First-principles data

elemental silicon, oxygen interstitial next to a single vacancy, charge +1, spin 1/2, about C2v symmetry, nucleus: Si with 4 Si at 2.36 Å, 5.74 Å from the atom with the most spin, mean of 4 alike / HSE06 hybrid DFT (remark: the isotropic part lacks core polarization) / weakest principal silicon-29 hyperfine coupling: -10.4 MHz / ²⁹Si A-tensor principal component of second-largest magnitude: -10.7 MHz / ²⁹Si HF tensor principal value A_ii (largest in magnitude): -14.7 MHz